Q: What does HSE06 on r2SCAN geometries give for an O atom (bonded to 1 Ga and 3 Zn; 2.84 Å from the defect) at interstitial H (charge -1; as H on metal; nearest metals Ga at 1.6 Å, Zn at 1.8 Å, Zn at 2.9 Å, Zn at 3.2 Å and Zn at 3.3 Å) in amorphous InGaZnO$_{4}$ (a-InGaZnO$_{4}$) (remark: such values missed their lab check; a learned potential made the glass; the structure isn't a minimum in HSE06; usually not the lowest form at this charge)?
A: The ¹⁷O QCC (C_Q) is -3.41 MHz.